Computed values

When NaLiSc2S4 (P3m1) (1 + 1 superlattice) is calculated with revM11, the median optical transition energy E_med is 12.20 eV.
We ran DFT (r2SCAN) on cubic W3Au (Pm-3n) and found that its ΔHf is 0.37 eV atom⁻¹.